DFT results

compound & symmetry & functional & remark & highest phonon wavenumber at q = 0 (without LO–TO splitting) [cm^-1] \\
\hline
Au$_3$RbTe$_2$ & No. 164 & r2SCAN+rVV10 & without LO-TO splitting & 204 \\
ThTiO4 & I41/a & r2SCAN meta-GGA & without LO-TO splitting & 754 \\
RbAg2Sc3Te6 & C2/m & r2SCAN+rVV10 & without LO-TO splitting & 244 \\
TaLiOCl$_4$ & No. 12 & r2SCAN+rVV10 & without LO-TO splitting & 438 \\